According to HSE06, cubic LaO$_{12}$Pd$_7$ (space group Im$\bar{3}$) has a calculated band gap of 0.00 eV.